First-principles data

optB86b-vdW predicts that rock-salt titanium(III) nitride in Fm$\bar{3}$m has a density of states N(E) averaged over approximately E$_F$ ± 0.2 eV of 0.414 states/eV per atom and a ⟨v$_F$⟩ of 7.114 10⁵ m/s. DFT (PBE) gives body-centered cubic columbium (at p = 4 GPa) a density of states N(E) averaged over approximately E$_F$ ± 0.2 eV of 1.433 states/eV per atom and a ⟨v$_F$⟩ of 5.890 10⁵ m/s. DFT (PBE) gives orthorhombic FeCoNi$_2$ in Pmm2 ((001) in-plane biaxial strain of -1%) a density of states N(E) averaged over approximately E$_F$ ± 0.2 eV of 0.710 states/eV per atom, a degree of spin polarisation around E$_F$ of -55.61 % and a maximum spin magnetic moment on a single atom of 2.737 Bohr magnetons. LAK predicts that rhombohedral TaWC$_2$ in R$\bar{3}$m has a density of states N(E) averaged over approximately E$_F$ ± 0.2 eV of 0.347 states/eV per atom and a ⟨v$_F$⟩ of 7.907 10⁵ m/s. SCAN gives hexagonal Mg$_2$Ag$_3$In$_3$ in P$\bar{6}$m2 ((0001) in-plane biaxial strain of +2.4%) a density of states N(E) averaged over approximately E$_F$ ± 0.2 eV of 0.287 states/eV per atom. DFT (PBE) predicts that Ni3In2Bi2 in C2/m (+2.4% biaxial strain in the (010) plane, other dimensions held) has a density of states N(E) averaged over approximately E$_F$ ± 0.2 eV of 0.494 states/eV per atom. DFT (r2SCAN) predicts that tetragonal SnAs$_2$Te$_4$ in I$\bar{4}$m2 (keeping the SnSb$_2$Te$_4$ lattice) has a density of states N(E) averaged over approximately E$_F$ ± 0.2 eV of 0.673 states/eV per atom. PW91 gives trigonal TaW$_2$MoN$_4$ in P3m1 ((0001) in-plane biaxial strain of -1.2%) a density of states N(E) averaged over approximately E$_F$ ± 0.2 eV of 0.695 states/eV per atom. DFT (PBEsol) gives trigonal CdSnP$_2$ (cadmium tin diphosphide) in P3m1 (+1.5% strain along the [11$\bar{2}$0] axis, no transverse cell relaxation) a density of states N(E) averaged over approximately E$_F$ ± 0.2 eV of 0.163 states/eV per atom, a ⟨v$_F$⟩ of 2.867 10⁵ m/s, an E(ε) − E(0) of 1.372 meV/atom and a uniaxial stress (+ tensile, − compressive) of 1.328 GPa. rSCAN predicts that rhombohedral CaHfH$_6$ in R$\bar{3}$m has a density of states N(E) averaged over approximately E$_F$ ± 0.2 eV of 0.053 states/eV per atom. DFT-LDA gives trigonal ordered W$_{0.5}$Mo$_{0.5}$N in P3m1 ((0001) in-plane biaxial strain of -2.4%) a density of states N(E) averaged over approximately E$_F$ ± 0.2 eV of 0.354 states/eV per atom. revTPSS gives BaSrRu2O6 in Amm2 (+2.4% biaxial strain in the (001) plane, other dimensions held) a density of states N(E) averaged over approximately E$_F$ ± 0.2 eV of 0.611 states/eV per atom. r2SCAN+SOC gives cubic AuGa$_3$ in Pm$\bar{3}$n (at p = 2.5 GPa) (remark: doubtful) a density of states N(E) averaged over approximately E$_F$ ± 0.2 eV of 0.378 states/eV per atom. DFT-LDA predicts that hexagonal VTiC$_2$ in P$\bar{6}$m2 has a density of states N(E) averaged over approximately E$_F$ ± 0.2 eV of 0.489 states/eV per atom and a ⟨v$_F$⟩ of 4.165 10⁵ m/s. DFT (PBEsol) gives rhombohedral ordered Hg$_{0.5}$Cd$_{0.5}$Te in R$\bar{3}$m a density of states N(E) averaged over approximately E$_F$ ± 0.2 eV of 0.536 states/eV per atom and a ⟨v$_F$⟩ of 6.580 10⁵ m/s. DFT (PBEsol) gives tetragonal VS$_2$ (vanadium(IV) sulfide) in P4$_2$/mnm a density of states N(E) averaged over approximately E$_F$ ± 0.2 eV of 0.761 states/eV per atom. DFT-LDA gives alpha-ditantalum carbide a density of states N(E) averaged over approximately E$_F$ ± 0.2 eV of 0.243 states/eV per atom. PBEsol+D3 gives Si2CGe in P3m1 a density of states N(E) averaged over approximately E$_F$ ± 0.2 eV of 0.232 states/eV per atom. LAK gives hexagonal titanium diboride a density of states N(E) averaged over approximately E$_F$ ± 0.2 eV of 0.140 states/eV per atom. optB88-vdW predicts that tetragonal CoIrSi$_4$ in P4/mmm has a density of states N(E) averaged over approximately E$_F$ ± 0.2 eV of 0.363 states/eV per atom. DFT (PBEsol) gives tetragonal Sr$_2$BiTaO$_6$ in P4/mmm a density of states N(E) averaged over approximately E$_F$ ± 0.2 eV of 0.111 states/eV per atom. DFT-LDA predicts that hexagonal ScAuGa in P6$_3$mc ((0001) in-plane biaxial strain of +1.6%) has a density of states N(E) averaged over approximately E$_F$ ± 0.2 eV of 0.704 states/eV per atom. WC gives rhombohedral PtPd$_3$ in R$\bar{3}$m a density of states N(E) averaged over approximately E$_F$ ± 0.2 eV of 1.958 states/eV per atom and a ⟨v$_F$⟩ of 3.050 10⁵ m/s. optB86b-vdW predicts that Pt3Cd3Ga2 in Pmm2 has a density of states N(E) averaged over approximately E$_F$ ± 0.2 eV of 0.327 states/eV per atom. DFT (PBEsol) gives trigonal ScBP$_2$ in P$\bar{3}$m1 (at p = 2.5 GPa) a density of states N(E) averaged over approximately E$_F$ ± 0.2 eV of 0.272 states/eV per atom. DFT (PBEsol) predicts that trigonal Zr$_3$Ta$_3$C$_4$ in P3m1 (remark: doubtful) has a density of states N(E) averaged over approximately E$_F$ ± 0.2 eV of 0.615 states/eV per atom. DFT-LDA gives hexagonal Ni$_3$Cu$_3$Sn$_2$ in P$\bar{6}$m2 ([11$\bar{2}$0], [1$\bar{1}$00] shear strain component = +1.5%) a density of states N(E) averaged over approximately E$_F$ ± 0.2 eV of 0.515 states/eV per atom, an E(ε) − E(0) of 0.513 meV/atom and a tangential stress of 0.791 GPa. DFT (PBEsol) gives orthorhombic MoRu$_3$ in Imm2 (-0.75% strain applied along the [001] axis) a density of states N(E) averaged over approximately E$_F$ ± 0.2 eV of 0.841 states/eV per atom, a ⟨v$_F$⟩ of 4.946 10⁵ m/s, an E(ε) − E(0) of 1.176 meV/atom and a uniaxial stress (+ tensile, − compressive) of -3.462 GPa. DFT (PBE) predicts that tetragonal MgIn$_2$O$_4$ (magnesium indate) in I4/mmm (remark: doubtful) has a density of states N(E) averaged over approximately E$_F$ ± 0.2 eV of 0.041 states/eV per atom. PW91 predicts that cubic LiIn in Pm$\bar{3}$m has a density of states N(E) averaged over approximately E$_F$ ± 0.2 eV of 0.317 states/eV per atom and a ⟨v$_F$⟩ of 12.16 10⁵ m/s. DFT (PBE) predicts that monoclinic Nb$_2$VN$_3$ in Cm (+3% strain along the [001] axis, no transverse cell relaxation) (remark: doubtful) has a density of states N(E) averaged over approximately E$_F$ ± 0.2 eV of 0.155 states/eV per atom. DFT (r2SCAN) gives hexagonal Ag$_2$Hg in P6/mmm a density of states N(E) averaged over approximately E$_F$ ± 0.2 eV of 0.303 states/eV per atom and a ⟨v$_F$⟩ of 12.61 10⁵ m/s.